Q: What does HSE06 give for the (001) face of CaGa2Al in Pnma, #62 (5.6 Å film)?
A: The work function is 3.8 eV.

Task: estimate the PBEsol result for the (001) surface of Zr2Sn in Pnma (18.2 Å film).
Answer: density of states within about 0.2 eV of the Fermi level 0.957 states/eV per atom

Q: What does r2SCAN give for LaRh2Zn5 in Immm?
A: The density of states within about 0.2 eV of the Fermi level is 0.420 states/eV per atom.

Q: What does r2SCAN give for the (110) face of La2AgCu in P4/mmm, #123 (10.5 Å film)?
A: The surface energy is 0.8 J/m².

Q: What does WC give for the (001) surface of Pt2Cu in Cmcm (9.7 Å film)?
A: The density of states within about 0.2 eV of the Fermi level is 1.083 states/eV per atom.

Task: estimate the HSE06 result for Au substituting for Ag in Pd2AgCuIn in R3m (1 in 7).
Answer: density of states within about 0.4 eV of the Fermi level 0.310 states/eV per atom

Q: What does PBEsol give for CaPbBi2As2O12 in C2, #5?
A: The volume is 14 Å³ per atom.

Task: estimate the optB88-vdW result for a bismuth atom occupying a ruthenium lattice site (Bi_Ru) in BaSrRu2O6 in I-42m, #121 (1 in 6).
Answer: density of states within about 0.4 eV of the Fermi level 0.539 states/eV per atom, spin polarisation near the Fermi level -7.04 %, net spin moment of the cell 8.227 μB and largest spin moment on one atom 1.205 μB

Q: What does r2SCAN give for ordered Sn0.125Ge0.75Si0.125 in Cm, #8?
A: The lattice constant a is 15.11 Å, the lattice constant b is 4.059 Å and the lattice constant c is 7.031 Å.

Q: What does r2SCAN give for a chlorine atom occupying a fluorine lattice site (Cl_F) in Sr3SeF3 in R-3, #148 (1 in 12)?
A: The lattice constant a is 7.409 Å, the lattice constant c is 21.22 Å, the mean distance from the doped site to its 4 nearest neighbours is 2.880 Å and the change in volume per atom is 3.655 %.

Task: estimate the r2SCAN result for a neutral Ru-on-Mg antisite (site 2 of 3) in Mg3Ru in I4/mmm (32-atom cell, Ru-rich).
Answer: formation energy 1.0 eV

Q: What does PBEsol give for CsRbO in R3m, #160?
A: The volume is 32 Å³ per atom.